DFT results

With DFT-PBEsol, we obtain for NiAl₃ (nickel trialuminide) [Pmmm, orthorhombic] a density of states within about 0.4 eV of the Fermi energy of 0.415 states/eV per atom.